Crystal & System & Theory & Remark & Initial-state chemical shift of the O 1s binding energy from its mean in the defect-free film [eV] & O 1s binding energy shift without final-state effects, relative to the same atom in the absence of the defect [eV] \\
\hline
low-density amorphous InGaZnO$_4$ (5.24 g/cm³) & O atom (bonded to 1 In, 1 Ga and 2 Zn; 2.83 Å from the defect) at interstitial H (charge -1; as a hydroxyl; nearest metals Ga at 2.5 Å, In at 2.6 Å, In at 2.8 Å, In at 2.8 Å and In at 3.1 Å) & DFT (r2SCAN) & not checked against measurements; a learned potential made the glass; metals trap two of the electrons, and in HSE06 such forms are almost never as stable as charge +1; without the cell's charged background, about 0.2 eV higher per unit of positive charge; with the core hole its sign may differ & -0.09 & -0.31 \\